First-principles data

At the vdW-DF level, the (11-20) Co4NiCu surface (P3m1, trigonal) (4.9 Å slab) shows a net magnetization of 1.24 μB/atom.
At the GGA-PBEsol level, the (11-20) CoAg2Al2 surface (R3m, rhombohedral) (7.0 Å slab) shows a net magnetization of 0.28 μB/atom.
According to HSE12, CuCoCl3I (P1, triclinic) has a net magnetization of 0.67 μB/atom.
According to HSE06 hybrid DFT, the (110) Fe5PtPdNi3 surface (P4mm, tetragonal) (5.5 Å slab) has a net magnetization of 1.94 μB/atom.
At the r2SCAN meta-GGA level, the (11-20) Co2Pt2Ni3 surface (R-3m, rhombohedral) (6.5 Å slab) shows a net magnetization of 1.05 μB/atom.
According to GGA-PBEsol, DyCuSi (P63/mmc) has a net magnetization of 1.60 μB/atom.
At the HSE06 hybrid DFT level, a (0001) film of CrCo3 (about 8 Å thick, with Ir for the outermost Co) (remark: doubtful: the run may have ended in a false, metastable or unconverged electronic or spin state) shows a net magnetization of 1.41 μB/atom.
At the PBEsol+SOC level, TiVCoAl (F-43m, cubic) shows a net magnetization of 0.75 μB/atom.